Calculated properties

| Formula | Symmetry | Theory | Result |
|---|---|---|---|
| Ag2 Al1 Se4 Sr1 | I222, #23 | r2SCAN+rVV10 | interband part of Im ε(ω) at a photon energy of 3 eV 3.8; interband part of Im ε(ω) at a photon energy of 5 eV 7.0 |
| CrPuS3 | Pnma | r2SCAN | computed E_g 0.00 eV |
| Au1 Co1 Pd4 | Pmmm, #47 | r2SCAN | product of resistivity and electron mean free path along the least favourable axis 15.4 ×10⁻¹⁶ Ω m²; current spin polarization 32 % |
| Sb1 Sc1 Te1 Y1 | R3m, #160 | r2SCAN+rVV10 | main component V_zz of the EFG tensor at Y -1.86 ×10²¹ V/m²; Y-site field-gradient asymmetry parameter 0.00; main component V_zz of the EFG tensor at Sc -0.15 ×10²¹ V/m²; Sc-site field-gradient asymmetry parameter 0.00; absolute value of the nuclear quadrupole coupling constant of scandium 0.802 MHz; position of the highest-frequency peak in the scandium NQR spectrum 0.172 MHz |
| Au1 Ba2 F6 | Cmce, #64 | r2SCAN | volume 16.9 Å³ per atom |
| MnNi4Al | C2/m | r2SCAN | product of resistivity and electron mean free path along the least favourable axis 25.1 ×10⁻¹⁶ Ω m² |
| C22H20F12HgN4P2 | P-1, #2 | r2SCAN+rVV10 | formation energy from the elements -0.69 eV/atom |
| La3GaSi | P21/m | r2SCAN | unscreened plasma energy of the conduction electrons 1.68 eV; minimum unscreened ħω_p over polarizations 1.29 eV; energy of the lowest plasmon mode 12.32 eV; −ε′/ε″ (633 nm) 0.12; fraction of incident sunlight absorbed by an opaque specimen 41 %; light transmittance τ_v of a 10 nm layer 25 % |
| Li1 O6 Rh1 Sr3 | R-3c, #167 | HSE06 | computed E_g 1.20 eV |
| Ho4Rh7Ge6 | Im-3m | r2SCAN | number of 4p electrons per germanium atom in filled states 2.8; centroid of the occupied Ge 4p PDOS (E_F = 0) -3.27 eV |
| C14H14ClNO2S | P-1, #2 | r2SCAN+rVV10 shifted to the HSE06 gap | photon energy hν at the 1 per micron onset of direct absorption 4.30 eV; computed absorption edge offset above E_g 0.05 eV; photon energy hν at the 10 per micron onset of direct absorption 4.45 eV; α_direct at λ = 589 nm 0.00 per μm; theoretical maximum power conversion efficiency of a 0.5 μm thick solar cell from direct absorption 0.0 % |
| Ga6 Ir1 Ru5 | Immm, #71 | r2SCAN | elastic constant C44 118 GPa; elastic constant C55 84.7 GPa; elastic constant C66 118 GPa |
| Ag1 C4 Ca3 O12 | C2, #5 | r2SCAN | D(E_F) 0.15 per eV per atom |
| Pd6 Pt5 Rh1 | Immm, #71 | r2SCAN | Rh 4d partial density of states at the Fermi level per eV per Rh atom 1.77; Pd 4d partial density of states at the Fermi level per eV per Pd atom 1.18; Pt 5d partial density of states at the Fermi level per eV per Pt atom 1.27 |
| Na1 Rb2 Se4 Ta1 | Fddd, #70 | r2SCAN+rVV10 | Bader partial charge averaged over Rb sites 0.84 e; Bader partial charge averaged over Na sites 0.81 e; Bader partial charge averaged over Ta sites 1.78 e; Bader partial charge averaged over Se sites -1.07 e |
| Br2 I2 Pa1 | Pbam, #55 | r2SCAN+rVV10 | volume 39.7 Å³ per atom |